Calculations on Ba2Ga7Sn [P-4m2] with PBEsol yield an energy of formation of -0.46 eV/atom.